Calculated properties

formula & space group & system & theory & remark & result \\
\hline
baddeleyite (ZrO2) & - & Al-Cl pair (Al_Zr–Cl_O), charge +1, spin 1/2, on the O site with 3 Zr at a mean 2.09 Å, about C1 symmetry, nucleus: O with 3 Zr at 2.06 to 2.17 Å, 2.65 Å from the atom with the most spin & r2SCAN on HSE06 geometries & this charge is never the stable one; in a test radical the isotropic part was over 25% off the all-electron value & a_iso(¹⁷O) -13.5 MHz; anisotropic ¹⁷O hyperfine coupling constant b (A∥ = a + 2b) -14.1 MHz \\
clean InSb (110) & - & reaction Si2H6(g) → SiH3* + SiH3* (dissociative adsorption; SiH3 goes to the In atom and SiH3 to the Sb atom) at two bonded surface atoms (bare In and bare Sb), in-plane supercell area 1.80 nm² & ωB97M-V//r2SCAN+rVV10 & r2SCAN+rVV10 missed its lab check on barriers & activation barrier from the adsorbed state 1.89 eV; saddle-point energy relative to the separated reactants 1.28 eV; backward reaction barrier 2.11 eV; E_a,overall (largest energy increase from any state to a later one) 1.89 eV \\
reaction HBr* → Br* + H* on Si-terminated tetragonal WSi2(112) precovered with 6.4 Br per nm² & - & slab cell with a surface area of 1.24 nm² & harmonic transition-state theory on RPBE//rev-vdW-DF2 & the surface itself rearranges; the layer has a lower arrangement that the search missed & log10 of the forward rate constant in s⁻¹ at 200 °C 2.2; log10 of the forward rate constant in s⁻¹ at 300 °C 4.0; log10 of the forward rate constant in s⁻¹ at 400 °C 5.2 \\
amorphous In-Zn mixed oxide with a molar In-to-Zn ratio of 2:1 & - & In atom (with a share of the trapped electrons; neighbours O at 2.07, 2.16, 2.26, 2.37 and 2.39 Å; nearest metal In at 2.94 Å; 6.71 Å from the defect) at an O vacancy holding one H (charge -1; as H on metal; the missing O was bonded to 3 In and 1 Zn; nearest metals In at 1.8 Å, In at 2.3 Å, Zn at 2.7 Å, In at 3.7 Å and In at 3.8 Å) & r2SCAN ΔSCF & not checked against measurements; a learned potential made the glass; it may ionize in a larger cell; metals trap two of the electrons, and in HSE06 such forms are almost never as stable as charge +1; without the cell's charged background, about 0.2 eV higher per unit of positive charge & In 3d core-level binding energy shift relative to the In average in the defect-free film -0.43 eV \\
chemisorbed atomic C adlayer on mixed Al/Cu-terminated θ-CuAl2(101) & - & slab cell with a surface area of 1.41 nm² & RPBE//rev-vdW-DF2 & not checked against measurements; the surface itself rearranges; may be far too high, as forms that rebuild the surface were set aside & adlayer formation energy per adsorbate at 8.5/nm², with gaseous CH4 and H2 as reference states 2.41 eV \\
monoclinic HfO2(-111) hydroxylated to 2.3 bridged and 2.3 terminal OH groups/nm² & - & Cl atom (bonded to Si) of intact adsorbed SiCl2, surface concentration Γ = 0.76 nm⁻² & HSE06 ΔSCF on r2SCAN+rVV10 geometries & its lab check passed, but had no case like this; at best metastable, as a reacted form is lower & Cl 2p3/2 binding energy (referenced to the vacuum level of the adsorbate-free surface, calibrated to one measured line) 203.74 eV \\
(001) face of germanium (2×1 structure, rest of the surface covered with H) & - & band of the rock of GeH3 bonded to Ge (2 modes per cell) at the reacting site before the step GeH3* → GeH* + H2(g) (at the two atoms of one dimer (Ge-GeH3 and Ge-H)), 2.6 nm² per periodic cell & rev-vdW-DF2 & not checked against measurements & integrated IR absorption intensity per cell, polarised along the surface normal 0.7 km/mol \\
[Co(H3SiO4)(OH)(H2O)4]⁺(aq) & - & octahedral, singlet, ligand bound by 1 O, protonated at O ×3; ligand, in any protonation state: silicate & B3LYP-D4/C-PCM with no outer waters & - & highest normal-mode frequency (harmonic) 3809 1/cm \\
RuTi & Pm-3m & Ni on Ru's site, rich limits set by the pure elements or spontaneous vacancies, ignoring other compounds & r²SCAN & not checked against measurements & heat of solution of bulk nickel at the Ru-rich limit 1.18 eV; heat of solution of bulk nickel at the Ti-rich limit -0.52 eV \\
ligand redistribution SiBr4(g) + BCl3(g) → SiBr3Cl(g) + BBrCl2(g) & - & - & ωB97M-V//ωB97X-D3(BJ) & not checked against measurements & singlet TS enthalpy relative to isolated reactants (T = 298 K) 139.1 kJ mol⁻¹ \\
gaseous AsF4 & - & name: arsenic tetrafluoride & G0W0@ωB97X-D3(BJ)//ωB97X-D3(BJ) & not checked against measurements & electron binding energy of occupied level 13, numbered downward from the highest with degenerate levels taken together 39.1 eV \\
(101) face of alpha-cristobalite (SiO2) bearing 4.9 chlorine atoms per square nanometer & - & Ga atom (in C2H6Ga; bonded to 2 C, and to Cl of the surface) of reacted GaMe3 (split into C2H6ClGa (with Cl from the slab, with no bond to the surface) and CH3 (on Si)), surface concentration Γ = 0.61 nm⁻² & PBEsol ΔSCF on r2SCAN+rVV10 geometries & not checked against measurements; other products may be lower & Ga 2p3/2 binding energy minus that of Ga bonded to 3 C in gaseous trimethylgallium 0.18 eV \\
ZrSi2 & Cmcm & V on Si's site, the lowest of the inequivalent sites & PBEsol on r2SCAN geometries & not checked against measurements & V impurity formation energy, referenced to bulk V and bulk Si 1.40 eV \\
reaction Al(dmap)(CH3)* → Al(dmap)* + CH3* on Al/Cu-terminated η2-CuAl(001) (axes b < c < a) & - & dmap: 1-dimethylamino-2-propoxide & RPBE//rev-vdW-DF2 & the barrier may be too low, as DFT didn't follow the whole path & activation energy from the adsorbed reactant 0.81 eV \\
splitting of surface-bound CH3CH2CH2 into surface-bound CH3CH2CH and one hydrogen adatom on the molybdenum/silicon-terminated (110) face of tetragonal MoSi2 & - & - & optB88-vdW//rev-vdW-DF2 & the same calculation in rev-vdW-DF2 missed its lab check & activation energy from the adsorbed reactant 0.69 eV \\
amorphous Ga-Zn mixed oxide with a molar Ga-to-Zn ratio of 5:1 & - & Zn atom (neighbours O at 1.97, 1.98, 2.12 and 2.17 Å; H at 1.72 Å; nearest metal Ga at 2.69 Å; 1.72 Å from the defect) at an O vacancy holding one H (charge -1; as H on metal; the missing O was bonded to 2 Ga and 1 Zn; nearest metals Ga at 1.6 Å, Ga at 1.6 Å, Zn at 2.3 Å, Ga at 2.9 Å and Ga at 3.1 Å) & LAK ΔSCF on r2SCAN geometries & not checked against measurements; a learned potential made the glass; metals trap two of the electrons; without the cell's charged background, about 0.2 eV higher per unit of positive charge & Zn 2p core-level binding energy shift relative to the Zn average in the defect-free film 0.16 eV \\